Calculated properties

formula, space group, functional, remark, magnetic moment [μ_B/atom]
Cd3MnFe4Ga4S16, P1, DFT (r2SCAN), the magnetic order is undecided, 0.18